With RPBE + dilute-defect thermodynamics, we obtain for vanadium silicide (VSi$_{2}$) (space group P6$_{2}$22) (0.2 at.% excess Si) (remark: the same calculation in r2SCAN missed its lab check on diffusion in compounds; a lower path may exist) a total effective activation energy (vacancy formation plus migration) for diffusion perpendicular to the c axis by V vacancies at 300 °C of 4.51 eV, a total effective activation energy Q for diffusion perpendicular to the c axis by the Si antisite/vacancy defect pair at 300 °C, sum of formation and migration terms of 4.26 eV and an effective activation energy for V interstitial-mediated diffusion in the basal plane at 300 °C (formation + migration) of 8.52 eV.